DFT results

Compound	Case	Functional	Remark	+2/+1 trap level above the valence band edge of amorphous InGaZnO$_4$ [eV]
a Ga vacancy near the interface of amorphous SiO2 on amorphous InGaZnO4	2.6 Å into the amorphous InGaZnO4 from interface 1	HISS	one site in one model; a metastable level in HSE06; the defect moves or rebonds away from this site; includes a wider rearrangement of the stack; the same calculation in HSE06 missed its lab check	1.49